Calculated properties

COOH* on F-precovered Rh(111), 9.9 F nm⁻², supercell area of 1.01 nm² / rev-vdW-DF2 / adsorbate net charge from Bader charge analysis 0.05 e / adsorbate-induced work function change -0.11 eV / ω$_{max}$ of the adsorbate (harmonic) 2491 cm-1